Computed values

Au3Ga2B [Pmm2]; HISS+SOC; density of states within about 0.2 eV of the Fermi level: 0.208 states/eV per atom
Y4AgAu3Te2 [Imm2]; HSE; volume: 26.8 Å³ per atom
Sc2SbAsO6 [R3m]; r2SCAN+D3(BJ); lowest optical phonon at the zone centre (negative if imaginary): 75.69 cm⁻¹; mean electronic relative permittivity: 4.069; long-wavelength refractive index (mean over directions): 2.017; birefringence (extraordinary less ordinary index): -0.118
TaNb2N [C2/m]; HSE (remark: without LO-TO splitting); highest zone-center phonon frequency: 712 cm⁻¹